According to DFT (r2SCAN), tetragonal NaAgCdSiO4 (I-4) has a conduction-band effective mass of 0.39 m0.